Calculated properties

At the r2SCAN+SOC level, orthorhombic Ga4Al4Ti4CdLi3 (No. 42) shows a density of states within about 0.4 eV of the Fermi level of 0.372 states/eV per atom. According to vdW-DF-C09, molybdenum substituting for palladium in B2 CuPd (No. 221) (1 in 16) has a density of states within about 0.4 eV of the Fermi level of 0.657 states/eV per atom. According to PBEsol, a neutral vacancy on the lanthanum sublattice in cubic TlLa3C (No. 221) (35-atom cell) has a density of states within about 0.4 eV of the Fermi level of 0.792 states/eV per atom. According to r2SCAN, aluminum substituting for indium in hexagonal InZr2N (No. 194) (1 in 8) has a density of states within about 0.4 eV of the Fermi level of 0.383 states/eV per atom. At the HSE06 level, the neutral zirconium self-interstitial in tetragonal WZrO4 (No. 141) (24-atom cell) (remark: doubtful: a label or description may not fit the structure that was computed) shows a density of states within about 0.4 eV of the Fermi level of 0.269 states/eV per atom. At the r2SCAN+D3(BJ) level, O substituting for C (next to 3 Nb and 3 Ti) in TiNb3C2N2 (R3m) (1 in 8) shows a density of states within about 0.4 eV of the Fermi level of 0.324 states/eV per atom. At the PBEsol+D3(BJ) level, trigonal Zn2AgSr3Ba3 (No. 157) shows a density of states within about 0.4 eV of the Fermi level of 1.260 states/eV per atom. At the PBEsol level, a neutral vacancy on the tin sublattice (5-fold site) in tetragonal BiSn3Mg4Sr2 (No. 115) (30-atom cell) (remark: doubtful) shows a density of states within about 0.4 eV of the Fermi level of 0.314 states/eV per atom. According to BEEF-vdW, Co2Te2ClBr (Pmm2) (remark: doubtful) has a density of states within about 0.4 eV of the Fermi level of 0.768 states/eV per atom. According to HSE06, a neutral N interstitial in ZnGa3Al12 (P4/mmm) (32-atom cell) has a density of states within about 0.4 eV of the Fermi level of 0.325 states/eV per atom. According to PBEsol, gold substituting for molybdenum in trigonal Mo2C (No. 162) (1 in 18) has a density of states within about 0.4 eV of the Fermi level of 0.604 states/eV per atom. At the r2SCAN+SOC level, orthorhombic PdPtTi2 (No. 65) shows a density of states within about 0.4 eV of the Fermi level of 1.056 states/eV per atom.